Calculations on Ge on La's site next to Y on La's site in hexagonal La2O3 in P-3m1 with HSE06 (remark: the host may rearrange around Ge_La–Y_La(-3); a level of Y_La(-1) may be missing) yield a pair binding energy (positive = bound) for Fermi energy at the conduction band edge of -0.04 eV. With r²SCAN, we obtain for Zr on Si's site next to interstitial Na in α-quartz SiO2 in P3221 (remark: the host may rearrange around Zr_Si–Na_i(-1); the host may rearrange around Na_i(-1)) a pair binding energy (positive = bound) for Zr$_{Si}^{×}$ + Na$_{i}$′ -> (Zr$_{Si}$–Na$_{i}$)′ of 1.08 eV. Calculations on the F–H complex (F$_{i}$–H$_{i}$) in baddeleyite-type HfO$_2$ with HSE06 (remark: F_i–H_i can rearrange into a lower defect; the host may rearrange around F_i(0); F_i can rearrange into a lower defect) yield a pair binding energy (positive = bound) for neutral pair from neutral constituents of 4.87 eV. With HSE06, we obtain for the C–Zr complex (C$_{O}$–Zr$_{Al}$) in sapphire (Al$_2$O$_3$) (remark: C_O–Zr_Al(-2) is lower with its parts further apart; C_O–Zr_Al(-2) has rearranged away from the named sites; the host may rearrange around C_O–Zr_Al(-2)) a pair binding energy (positive = bound) for C$_{O}$′′ + Zr$_{Al}^{×}$ -> (C$_{O}$–Zr$_{Al}$)′′ of 0.76 eV. Calculations on the Mg–vacancy complex (Mg$_{Sc}$–V$_{Sc}$) in cubic Sc$_2$O$_3$ with r²SCAN (remark: the host may rearrange around v_Sc(+1)) yield a pair binding energy (positive = bound) for Mg$_{Sc}$′ + V$_{Sc}^{•}$ -> (Mg$_{Sc}$–V$_{Sc}$)$^{×}$ of 0.70 eV. With r²SCAN, we obtain for the Sn–F complex (Sn$_{Ga}$–F$_{i}$) in InGaZnO$_4$ in P2/m (an ordered alloy) (remark: F_i can rearrange into a lower defect) a pair binding energy (positive = bound) for Sn$_{Ga}^{•}$ + F$_{i}^{×}$ -> (Sn$_{Ga}$–F$_{i}$)$^{•}$ of 0.50 eV and a pair binding energy (positive = bound) for Sn$_{Ga}^{•}$ + F$_{i}$′ -> (Sn$_{Ga}$–F$_{i}$)$^{×}$ of 0.88 eV. Calculations on the B–vacancy complex (B$_{Be}$–V$_{Be}$) in alpha-BeO with HSE06 yield a pair binding energy (positive = bound) for Fermi energy at the valence band edge of -0.28 eV, a pair binding energy (positive = bound) for Fermi energy at mid-gap of 1.64 eV and a pair binding energy (positive = bound) for neutral pair from neutral constituents of 7.45 eV. With HSE06, we obtain for La on Zr's site next to N on O's site in monoclinic ZrO2 in P21/c a pair binding energy (positive = bound) for La$_{Zr}$′ + N$_{O}^{••••}$ -> (La$_{Zr}$–N$_{O}$)$^{•••}$ of 1.08 eV, a pair binding energy (positive = bound) for La$_{Zr}$′ + N$_{O}^{••}$ -> (La$_{Zr}$–N$_{O}$)$^{•}$ of 0.81 eV, a pair binding energy (positive = bound) for La$_{Zr}$′ + N$_{O}^{•}$ -> (La$_{Zr}$–N$_{O}$)$^{×}$ of 0.70 eV and a pair binding energy (positive = bound) for La$_{Zr}$′ + N$_{O}$′ -> (La$_{Zr}$–N$_{O}$)′′ of -0.37 eV. With PBE0, we obtain for the Al–H complex (Al$_{Mg}$–H$_{i}$) in rocksalt MgO a pair binding energy (positive = bound) for Al$_{Mg}^{•}$ + H$_{i}^{•}$ -> (Al$_{Mg}$–H$_{i}$)$^{••}$ of -0.32 eV and a pair binding energy (positive = bound) for Al$_{Mg}^{•}$ + H$_{i}$′ -> (Al$_{Mg}$–H$_{i}$)$^{×}$ of 0.71 eV. Calculations on the Mg–Zn complex (Mg$_{In}$–Zn$_{In}$) in bixbyite In$_2$O$_3$ in Ia-3 with r²SCAN (remark: the host may rearrange around Mg_In–Zn_In(+1); the host may rearrange around Zn_In(+1)) yield a pair binding energy (positive = bound) for Mg$_{In}^{×}$ + Zn$_{In}^{•}$ -> (Mg$_{In}$–Zn$_{In}$)$^{•}$ of 0.94 eV. Calculations on the Mg–Mg complex (Mg$_{Ga}$–Mg$_{Ga}$) in beta-Ga$_2$O$_3$ in C2/m with HSE06 yield a pair binding energy (positive = bound) for Mg$_{Ga}^{×}$ + Mg$_{Ga}^{•}$ -> (Mg$_{Ga}$–Mg$_{Ga}$)$^{•}$ of 0.07 eV, a pair binding energy (positive = bound) for Mg$_{Ga}^{×}$ + Mg$_{Ga}^{×}$ -> (Mg$_{Ga}$–Mg$_{Ga}$)$^{×}$ of -0.02 eV, a pair binding energy (positive = bound) for Mg$_{Ga}$′ + Mg$_{Ga}^{×}$ -> (Mg$_{Ga}$–Mg$_{Ga}$)′ of -0.11 eV and a pair binding energy (positive = bound) for Mg$_{Ga}$′ + Mg$_{Ga}$′ -> (Mg$_{Ga}$–Mg$_{Ga}$)′′ of -0.46 eV. Calculations on a vacancy of Ge next to a vacancy of O in alpha-quartz GeO2 in P3121 with HSE06 (remark: v_Ge–v_O can rearrange into a lower defect; v_Ge can rearrange into a lower defect) yield a pair binding energy (positive = bound) for V$_{Ge}^{×}$ + V$_{O}^{•}$ -> (V$_{Ge}$–V$_{O}$)$^{•}$ of 4.06 eV and a pair binding energy (positive = bound) for V$_{Ge}$′′ + V$_{O}^{×}$ -> (V$_{Ge}$–V$_{O}$)′′ of 3.12 eV. With r²SCAN, we obtain for the Se–H complex (Se$_{Si}$–H$_{i}$) in diamond cubic Si a pair binding energy (positive = bound) for Se$_{Si}^{×}$ + H$_{i}^{•}$ -> (Se$_{Si}$–H$_{i}$)$^{•}$ of 1.71 eV and a pair binding energy (positive = bound) for Se$_{Si}^{•}$ + H$_{i}$′ -> (Se$_{Si}$–H$_{i}$)$^{×}$ of 1.49 eV. Calculations on the Hf–N complex (Hf$_{Al}$–N$_{i}$) in w-AlN with PBE0 yield a pair binding energy (positive = bound) for Hf$_{Al}^{•}$ + N$_{i}^{•}$ -> (Hf$_{Al}$–N$_{i}$)$^{••}$ of -0.69 eV, a pair binding energy (positive = bound) for Hf$_{Al}^{•}$ + N$_{i}^{×}$ -> (Hf$_{Al}$–N$_{i}$)$^{•}$ of 0.78 eV, a pair binding energy (positive = bound) for Hf$_{Al}^{•}$ + N$_{i}$′ -> (Hf$_{Al}$–N$_{i}$)$^{×}$ of 1.64 eV and a pair binding energy (positive = bound) for Hf$_{Al}^{•}$ + N$_{i}$′′′ -> (Hf$_{Al}$–N$_{i}$)′′ of 2.95 eV. With HSE06, we obtain for the O–S complex (O$_{C}$–S$_{C}$) in 4H-SiC (remark: O_C–S_C(+4) may not be converged) a pair binding energy (positive = bound) for O$_{C}^{••}$ + S$_{C}^{••}$ -> (O$_{C}$–S$_{C}$)$^{••••}$ of -1.71 eV. With r²SCAN, we obtain for the Mn–Zn complex (Mn$_{Ga}$–Zn$_{Ga}$) in hexagonal GaN a pair binding energy (positive = bound) for Mn$_{Ga}^{••}$ + Zn$_{Ga}$′ -> (Mn$_{Ga}$–Zn$_{Ga}$)$^{•}$ of 1.06 eV, a pair binding energy (positive = bound) for Mn$_{Ga}^{•}$ + Zn$_{Ga}$′ -> (Mn$_{Ga}$–Zn$_{Ga}$)$^{×}$ of 0.63 eV, a pair binding energy (positive = bound) for Mn$_{Ga}^{×}$ + Zn$_{Ga}$′ -> (Mn$_{Ga}$–Zn$_{Ga}$)′ of 0.19 eV and a pair binding energy (positive = bound) for Mn$_{Ga}$′ + Zn$_{Ga}$′ -> (Mn$_{Ga}$–Zn$_{Ga}$)′′ of -0.48 eV. With r²SCAN, we obtain for the H–H complex (H$_{i}$–H$_{i}$) in rhombohedral LaAlO$_3$ a pair binding energy (positive = bound) for H$_{i}^{•}$ + H$_{i}^{•}$ -> (H$_{i}$–H$_{i}$)$^{••}$ of 0.06 eV and a pair binding energy (positive = bound) for H$_{i}$′ + H$_{i}^{•}$ -> (H$_{i}$–H$_{i}$)$^{×}$ of 1.91 eV. Calculations on the Al–W complex (Al$_{Zr}$–W$_{Hf}$) in ordered Hf$_{0.5}$Zr$_{0.5}$O$_2$ in Pc (an ordered alloy) with PBE0 (remark: some electrons of Al_Zr–W_Hf(-4) may be the host's own; some electrons of W_Hf(-3) may be the host's own) yield a pair binding energy (positive = bound) for Al$_{Zr}$′ + W$_{Hf}$′′′ -> (Al$_{Zr}$–W$_{Hf}$)′′′′ of -0.17 eV. With HSE06, we obtain for the P–P complex (P$_{Si}$–P$_{Si}$) in HfSiO$_4$ in I4$_1$/amd (remark: some electrons of P_Si–P_Si(-4) may be the host's own; P_Si–P_Si(-4) may not be converged; some electrons of P_Si(-3) may be the host's own) a pair binding energy (positive = bound) for P$_{Si}$′′′ + P$_{Si}$′ -> (P$_{Si}$–P$_{Si}$)′′′′ of -0.28 eV. With HSE06, we obtain for the O–O complex (O$_{P}$–O$_{P}$) in ZB InP a pair binding energy (positive = bound) for Fermi energy at the valence band edge of -0.01 eV, a pair binding energy (positive = bound) for Fermi energy at mid-gap of -0.01 eV, a pair binding energy (positive = bound) for Fermi energy at the conduction band edge of 0.90 eV and a pair binding energy (positive = bound) for neutral pair from neutral constituents of 0.90 eV. Calculations on the Ge–vacancy complex (Ge$_{Y}$–V$_{O}$) in cubic Y$_2$O$_3$ with PBE0 yield a pair binding energy (positive = bound) for Ge$_{Y}^{•}$ + V$_{O}^{••}$ -> (Ge$_{Y}$–V$_{O}$)$^{•••}$ of 0.62 eV, a pair binding energy (positive = bound) for Ge$_{Y}^{•}$ + V$_{O}^{×}$ -> (Ge$_{Y}$–V$_{O}$)$^{•}$ of 2.41 eV and a pair binding energy (positive = bound) for Ge$_{Y}$′ + V$_{O}^{×}$ -> (Ge$_{Y}$–V$_{O}$)′ of 1.07 eV. Calculations on the F–vacancy complex (F$_{O}$–V$_{Si}$) in sinoite (Si$_2$N$_2$O) with HSE06 (remark: F_O–v_Si(-3) may not be converged; the host may rearrange around v_Si(-2); v_Si can rearrange into a lower defect) yield a pair binding energy (positive = bound) for F$_{O}$′ + V$_{Si}$′′ -> (F$_{O}$–V$_{Si}$)′′′ of 5.04 eV. With r²SCAN, we obtain for the In–F complex (In$_{Ge}$–F$_{i}$) in alpha-Ge a pair binding energy (positive = bound) for In$_{Ge}$′ + F$_{i}^{•}$ -> (In$_{Ge}$–F$_{i}$)$^{×}$ of 0.65 eV and a pair binding energy (positive = bound) for In$_{Ge}$′ + F$_{i}$′ -> (In$_{Ge}$–F$_{i}$)′′ of -0.22 eV.